According to r2SCAN+rVV10, a freestanding (110)-oriented film of rocksalt AlN (Fm-3m, 3 cation layers thick) (bare) (remark: not checked against measurements) has an average bond length d_avg of surface N coordinated to 4 metal atoms of 2.00 Å and a Bader partial charge averaged over surface nitrogen atoms bridging 4 cations of -2.22 e.
At the r2SCAN+rVV10 level, a free-standing (0001) film of 5 cation layers cut from layered hexagonal (P63/mmc) GaN (indexed on a 3.3 × 3.3 × 4.7 Å cell, bare) (remark: not checked against measurements) shows an average bond length d_avg of surface N coordinated to 4 metal atoms of 2.01 Å and a Bader partial charge averaged over surface nitrogen atoms bridging 4 cations of -1.61 e.
According to r2SCAN+rVV10, an M-phase (P21/c) Hf0.5Zr0.5O2 (111) film with 5 layers of metal ions and vacuum on both sides (Hf and Zr in alternate planes, with 4 × (O replaced by NH) on each face per 49 Å² cell) (remark: not checked against measurements; sensitive to the arrangement of H) has an average bond length of 4-fold coordinated N at the surface with the lower vacuum level of 2.14 Å, a mean Bader charge on N atoms coordinated by 4 cations on the lower-vacuum-level face of -1.70 e, a mean bond distance of NH bridging 3 cations on the side with the lower vacuum level of 2.27 Å, an average Bader charge q(NH) at sites with 3 nearest-neighbour cations on the face of lower vacuum level of -1.27 e, a mean bond distance of NH2 bridging 2 cations on the side with the lower vacuum level of 2.32 Å and an average Bader charge q(NH2) at sites with 2 nearest-neighbour cations on the face of lower vacuum level of -0.66 e.
At the r2SCAN+rVV10 level, a free-standing (-101) film of 8 cation layers cut from monoclinic (P21/c) HfO2 (with 1 × (3 O replaced by 2 N) on each face per 35 Å² cell) (remark: not checked against measurements) shows a mean bond length of N bound to 4 cations (inside the film) of 2.15 Å and a mean Bader charge of N bound to 4 cations (inside the film) of -1.72 e.